DFT results

Zn6PtNiSr2 in Fm-3m by r2SCAN => N_4d(E_F) of Sr in states/(eV·Sr atom) 0.62, N_3d(E_F) of Ni in states/(eV·Ni atom) 0.31, N_5d(E_F) of Pt in states/(eV·Pt atom) 0.20, N_3d(E_F) of Zn in states/(eV·Zn atom) 0.003
Mn2CsGeI8 in C2/m by r²SCAN+U+rVV10 => N_3d(E_F) of Mn in states/(eV·Mn atom) 0.026, N_4s(E_F) of Ge in states/(eV·Ge atom) 0.24, N_4p(E_F) of Ge in states/(eV·Ge atom) 0.003, N_5p(E_F) of I in states/(eV·I atom) 0.17
PdBi in P63/mmc by r2SCAN => N_4d(E_F) of Pd in states/(eV·Pd atom) 0.25, N_6s(E_F) of Bi in states/(eV·Bi atom) 0.056, N_6p(E_F) of Bi in states/(eV·Bi atom) 0.48
HfZr2Pt2 in P4/mbm by r2SCAN => N_5d(E_F) of Hf in states/(eV·Hf atom) 1.53, N_4d(E_F) of Zr in states/(eV·Zr atom) 1.11, N_5d(E_F) of Pt in states/(eV·Pt atom) 0.27
GaIr4La2Sb3 in P-4m2 by r2SCAN => N_5p(E_F) of Sb in states/(eV·Sb atom) 0.26
Pd2RhY6 in P21/c by r2SCAN => N_4d(E_F) of Y in states/(eV·Y atom) 0.89, N_4d(E_F) of Rh in states/(eV·Rh atom) 0.17, N_4d(E_F) of Pd in states/(eV·Pd atom) 0.092
Y5Ge2Bi in I4/mcm by r2SCAN => N_4d(E_F) of Y in states/(eV·Y atom) 0.86, N_4s(E_F) of Ge in states/(eV·Ge atom) 0.009, N_4p(E_F) of Ge in states/(eV·Ge atom) 0.16, N_6s(E_F) of Bi in states/(eV·Bi atom) 0.006, N_6p(E_F) of Bi in states/(eV·Bi atom) 0.063
ordered Hf0.5Ti0.5P in P-6m2 by r2SCAN => N_5d(E_F) of Hf in states/(eV·Hf atom) 0.43, N_3d(E_F) of Ti in states/(eV·Ti atom) 0.78, N_3p(E_F) of P in states/(eV·P atom) 0.041